Calculated properties

Crystal & Space group & Case & Theory & Theoretical energy gap [eV] \\
\hline
Sc4HfTiIr6 & C2/m & +1% biaxial strain in the (100) plane, other dimensions held & HSEsol & 0.00 \\
AsB2P & I-42d & -3% uniaxial strain along [110] & r²SCAN & 1.09 \\
AgAsO3 & C2/m & - & BEEF-vdW & 0.37 \\
ordered In0.5Al0.5Y2Zn & R-3m & - & HSE & 0.00 \\